How well do first-principles methods describe EuNi9In2 (P4/mbm)?

Lattice constant a. Calculations give 8.278 Å with PBE+U. Measurements give 8.246 Å (YNi9In2 type).

Lattice constant c. Calculations give 4.897 Å with PBE+U. In the lab it is 4.84 Å (YNi9In2 type).